Calculations on randomly placed Zr atoms on Al sites in CuAl2 [I4/mcm] (6.2 per 100 lattice sites, or 9% of the Al sites) with GGA-PBEsol (remark: many defects may have changed form on relaxing; not fully relaxed) yield a typical nearest-neighbor distance d(Zr–Zr) of 4.08 Å, a typical interatomic distance from zirconium to the closest copper atom of 2.74 Å, a typical interatomic distance from zirconium to the closest aluminum atom of 2.81 Å, a typical nearest-neighbor distance d(Cu–Cu) of 2.43 Å, a typical interatomic distance from copper to the closest aluminum atom of 2.48 Å and a typical nearest-neighbor distance d(Al–Al) of 2.71 Å.